First-principles data

According to r2SCAN+rVV10//rev-vdW-DF2, Ru(tmm)(CO)3 adsorbed on Ru(10-15) (tmm: trimethylenemethane) (remark: the same calculation in rev-vdW-DF2 missed its lab check on binding energies) has a free energy of adsorption with harmonic vibrational contributions at 200 °C and 10 Pa of -4.04 eV, a free energy of adsorption with harmonic vibrational contributions at 300 °C and 10 Pa of -3.74 eV and a free energy of adsorption with harmonic vibrational contributions at 400 °C and 10 Pa of -3.44 eV. At the RPBE//rev-vdW-DF2 level, N2 adsorbed on Mo(321) (remark: the same calculation in rev-vdW-DF2 missed its lab check on binding energies) shows a free energy of adsorption with harmonic vibrational contributions at 200 °C and 10 Pa of 0.21 eV, a free energy of adsorption with harmonic vibrational contributions at 300 °C and 10 Pa of 0.47 eV and a free energy of adsorption with harmonic vibrational contributions at 400 °C and 10 Pa of 0.72 eV. At the rev-vdW-DF2 level, Ni(iPr-amd)2 adsorbed on Ni/Si-terminated NiSi(111) (iPr-amd: N,N'-diisopropylacetamidinate) (remark: this method missed its lab check on binding energies) shows a free energy of adsorption with harmonic vibrational contributions at 200 °C and 10 Pa of -1.82 eV, a free energy of adsorption with harmonic vibrational contributions at 300 °C and 10 Pa of -1.45 eV and a free energy of adsorption with harmonic vibrational contributions at 400 °C and 10 Pa of -1.09 eV. According to r2SCAN+rVV10//rev-vdW-DF2, SiH₃N(CH₃)₂ adsorbed on tetragonal MoSi₂(110) with mixed Mo/Si termination (remark: the same calculation in rev-vdW-DF2 missed its lab check on binding energies; some starts fell apart, so it may be short-lived) has a free energy of adsorption with harmonic vibrational contributions at 200 °C and 10 Pa of -0.52 eV, a free energy of adsorption with harmonic vibrational contributions at 300 °C and 10 Pa of -0.24 eV and a free energy of adsorption with harmonic vibrational contributions at 400 °C and 10 Pa of 0.04 eV. According to optB88-vdW//rev-vdW-DF2, CH3CHCH2 adsorbed on Rh(111) (remark: the same calculation in rev-vdW-DF2 missed its lab check on binding energies) has a free energy of adsorption with harmonic vibrational contributions at 200 °C and 10 Pa of 0.00 eV, a free energy of adsorption with harmonic vibrational contributions at 300 °C and 10 Pa of 0.26 eV and a free energy of adsorption with harmonic vibrational contributions at 400 °C and 10 Pa of 0.51 eV.